DFT results

AlNbO4 (F-43m), at p = 4 GPa by r²SCAN -> static dielectric constant 3.8; vs observed: AlNbO4 (C2/m) at ambient pressure: static permittivity = 12 (ceramic, at microwave frequency)
Zr3GeO8 (I-42m), (110) plane strained biaxially by +2%, remaining dimensions unchanged by GGA-PBEsol -> static dielectric constant 26.3
fergusonite LaNbO4 (C2/c), (001) in-plane biaxial strain of -1.2% by GGA-PBEsol -> static dielectric constant 22.8; vs observed: unstrained LaNbO4 (C2/c): static permittivity = 19.3 (ceramic, at microwave frequency)
Cs2SeCl4Br2 (I4/mmm), (001) in-plane biaxial strain of -1.5% by GGA-PBEsol -> static dielectric constant 7.5
SrZrF6 (Cmme) by r2SCAN+D3(BJ) -> static dielectric constant 10.4
CaInAsO (P6_3mc) by r2SCAN+D3(BJ)-ATM -> static dielectric constant 14.5
Li2SnN2 (P-3m1) by GGA-PBEsol -> static dielectric constant 16.9
RbY2TlSe4 (P-6m2) by GGA-PBEsol -> static dielectric constant 15.2
CaInO2Br (C2/m) by GGA-PBEsol -> static dielectric constant 10.5
2H-ScCuO2 (P6_3/mmc), uniaxial strain ε = +1% along [0001] by GGA-PBEsol -> static dielectric constant 13.7
Mg2ZnCdPt2O8 (Imm2) by r²SCAN -> static dielectric constant 9.7
10H-ZnS by r²SCAN -> static dielectric constant 8.5; vs observed: ZnS (β, F-43m): static permittivity = 8.3
MgCd2ZnTe4 (I-4) by GGA-PBEsol (remark: doubtful) -> static dielectric constant 10.6
NaBeAs (P6_3/mmc) by DFT-LDA -> static dielectric constant 12.3
Rb2TlTaSe4 (I-42m) by r2SCAN+D3(BJ)-ATM -> static dielectric constant 10.6
CdZn7Se2Te6 (Pmm2), (010) plane strained biaxially by +1.6%, remaining dimensions unchanged by GGA-PBEsol (remark: doubtful) -> static dielectric constant 12.2
Cu2ZnSiS4 (Pc), +2% strain along [100], no Poisson relaxation by r²SCAN -> static dielectric constant 8.9
Zn4SSe3 (I-42m), uniaxial strain ε = +2% along [001] by GGA-PBEsol -> static dielectric constant 10.1
CdAlNO (Pmc21) by r2SCAN+D3(BJ)-ATM -> static dielectric constant 9.6
Fr2CuAgO4 (Amm2) by r²SCAN -> static dielectric constant 7.3
Ca4H6BrCl (C2/m), (010) in-plane biaxial strain of -0.75% by r2SCAN+D3(BJ) -> static dielectric constant 12.3
GaBAl4N6 (Cm) by GGA-PBEsol -> static dielectric constant 9.4
CsRbS (F-43m) by GGA-PBEsol -> static dielectric constant 6.8
Ag2Zn2TeO6 (C2/m) by r²SCAN (remark: doubtful) -> static dielectric constant 8.5